Calculated properties

## cesium pentafluoroaluminate (Cs2AlF5) [#123]
mTASK results
harmonic average of the effective mass of holes over crystal directions: 5.359 m₀

## Rb2SCl4IBr [#79], at the lattice parameters of K2SCl4IBr
DFT (PBEsol) results
remark: without LO-TO splitting
ω_max(Γ): 338 cm-1

## Zr2AuZn [#25]
vdW-DF-cx results
density of electronic states g(E) within roughly 0.2 eV on either side of the Fermi level: 0.973 states/eV per atom
average Fermi velocity: 2.787 10⁵ m/s

## Sc4InAl [P-6m2]
hybrid DFT (HSE06) results
remark: doubtful: it includes the strain energy of another functional's geometry
enthalpy of formation: -0.42 eV/atom